{"compound": "hydroxylated monoclinic ZrO2(-111) surface bearing 4.5 bridging OH per nm²", "system": "reaction O-H* + Zr(NEt2)4 → O-Zr(NEt2)3* + HNEt2 (first ligand exchange), 1.33 nm² surface cell", "method": "r²SCAN+rVV10", "remark": "includes a rearrangement of the surface", "zero-point energy correction to the adsorption energy before reaction [eV]": -0.02}
{"compound": "hydroxylated α-Al2O3(0001) surface bearing 15.3 bridging OH per nm²", "system": "reaction O-H* + YCp3 → O-Y(C5H5)2* + CpH (first ligand exchange), 1.37 nm² surface cell", "method": "r²SCAN+rVV10", "remark": "a ligand has slipped in that state", "zero-point energy correction to the adsorption energy before reaction [eV]": -0.05}
{"compound": "bare wurtzite ZnO(10-10)", "system": "reaction Ta(NMe2)5 → Ta(NMe2)4* + NMe2* (dissociative adsorption), 1.34 nm² cell", "method": "r²SCAN+rVV10", "zero-point energy correction to the adsorption energy before reaction [eV]": -0.04, "ZPE correction to the reaction energy, separated reactants → product [eV]": -0.04}
{"compound": "Si(100)-(2×1) slab fully Cl-capped at the dimers, one Cl per dimer atom", "system": "etch step (*Si)2(*SiCl)SiCl + Cl(g) → (*Si)(*SiCl)SiCl2 + *Si (Cl• breaking the Si-Si back bond; doped with P; P in place of a subsurface Si, two bonds from the site), surface unit cell of 1.18 nm²", "method": "r²SCAN+rVV10", "remark": "the radical is already chemically bound; without the halogen atom's spin-orbit coupling", "zero-point correction to the adsorption energy before reaction [eV]": 0.02}
{"compound": "amorphous Si3N4 surface with 4.3 F/nm² and 4.3 NH/nm²", "system": "etch step (*N)SiF3 + CF4(g) → *N(CF3) + SiF4(g) (CF4 breaking the last Si-N back bond; once the site has reacted with 2 HF), Si site, reactant r(Si-F) = 1.57, 1.58, 1.58 Å and r(Si-N) = 1.67 Å, rupture of the 1.67 Å bond, A_cell = 1.16 nm²", "method": "r²SCAN+rVV10", "remark": "one patch of a glass that a learned potential made; one site of one small amorphous model; the surface is metastable, as it has a lower form", "ZPE correction to the reactant adsorption energy [eV]": 0.01}
{"compound": "α-cristobalite SiO2(101) with a single-silanol surface concentration of 4.9 × 10¹⁴ cm⁻²", "system": "reaction O-H* + La(iPrCp)3 → O-La(iPrCp)2* + iPrCpH (first ligand exchange), 1.63 nm² surface cell", "method": "r²SCAN+rVV10", "zero-point energy correction to the adsorption energy before reaction [eV]": 0.00, "zero-point contribution to the reaction energy, with reactants and products each at infinite separation [eV]": -0.01}